Calculated properties

Crystal, System, Functional, Remark, Result
anatase TiO2 with 1 La for Ti and 1 V for Ti in 16 formula units, "lowest arrangement found, stress-free", PBEsol, the same calculation in r2SCAN+rVV10 missed its lab check; the rutile cell is partly reconstructed; the rutile cell can't hold a distortion that may lower it; these methods wrongly put other TiO2 phases below rutile, E_rel (rutile reference) -58.0 meV per formula unit
isolated Al adatom on Rh(100), -, transition-state theory on r²SCAN+rVV10, "this method missed its lab check on barriers; the program warned about an electronic state; the prefactor is assumed, and may be tenfold off", rate per path of the adatom exchange mechanism with a surface-layer atom at 25 °C 5e-10 s⁻¹; rate per path of the adatom exchange mechanism with a surface-layer atom at 100 °C 1.4e-05 s⁻¹; rate per path of the adatom exchange mechanism with a surface-layer atom at 250 °C 1.7 s⁻¹; rate per path of the adatom exchange mechanism with a surface-layer atom at 400 °C 1100 s⁻¹